First-principles data

Within scalar-relativistic r2SCAN, a pair of neutral Sc and Xe atoms in vacuum (lowest electronic state found, positive when Xe carries the partial positive charge) is found to have a dipole moment at a separation of 3.25 Å of 2.26 D, a dipole moment at a separation of 3.5 Å of 1.71 D and a dipole moment at a separation of 3.75 Å of 1.22 D.